DFT results

CsC in #62 was studied in r²SCAN+rVV10, where its volume equals 30 A^3/atom.